{"formula": "3C-silicon carbide", "case": "(V_C + P_Si) complex, 3C polytype, charge +2, spin 1/2, about C3v symmetry, nucleus: Si with 3 C at 1.84 to 1.86 Å, 3.27 Å from the atom with the most spin, mean of 3 alike", "xc": "r²SCAN on HSE06 geometries", "remark": "the isotropic part lacks core polarization", "Si-29 contact hyperfine constant [MHz]": -48.0, "anisotropic ²⁹Si hyperfine constant b (A∥ = a + 2b) [MHz]": -8.08}
{"formula": "silicon", "case": "(Ge_Si + Au_Si) complex, charge 0, spin 3/2, about C3v symmetry, nucleus: Si with 4 Si at 2.35 to 2.36 Å, 6.02 Å from the atom with the most spin, mean of 3 alike", "xc": "PBEsol on HSE06 geometries", "remark": "the ground state is unsure; the isotropic part lacks core polarization", "Si-29 contact hyperfine constant [MHz]": -6.93, "anisotropic ²⁹Si hyperfine constant b (A∥ = a + 2b) [MHz]": -1.40}